Calculated properties

Crystal & Symmetry & Method & Result \\
\hline
CrI2 & C2/m & r²SCAN+U+rVV10 & electron effective mass 1.80 m0 \\
LaRhPdSnSb & #129 & r²SCAN & interband part of Im ε(ω) at a photon energy of 3 eV 8.3; interband part of Im ε(ω) at a photon energy of 5 eV 7.6 \\
CoIr$_{5}$Ga$_{6}$ & #65 & r²SCAN & electron occupation of the 3d subshell per cobalt atom 7.9; centroid of the occupied Co 3d PDOS (E$_{F}$ = 0) -2.16 eV; electron occupation of the 5d subshell per iridium atom 8.1; centroid of the occupied Ir 5d PDOS (E$_{F}$ = 0) -3.53 eV; electron occupation of the 4s subshell per gallium atom 1.0; centroid of the occupied Ga 4s PDOS (E$_{F}$ = 0) -8.52 eV \\
RbBaPdF$_{6}$ & #74 & r²SCAN & ΔH$_{f}$ -2.76 eV atom⁻¹ \\
Sr(OH)I & C2/m & r²SCAN & distance to the convex hull 0.0 meV/atom; crystal binding energy relative to isolated atoms 4.10 eV atom⁻¹; density 4.01 g/cm³; formation energy per atom including spin-orbit coupling -2.033 eV atom⁻¹ \\
Li$_{2}$GaBO$_{4}$ & #82 & r²SCAN & E(VB) − E(VB−1) 0.24 eV \\
TiMoB$_{2}$ & #26 & r²SCAN & reflectance at 450 nm 47 %; reflectance at 550 nm 52 %; reflectance at 633 nm 56 %; reflectance at 650 nm 56 % \\
Mn$_{3}$OF$_{5}$ & #1 & r²SCAN+U & total magnetic moment per atom 1.00 μB/atom \\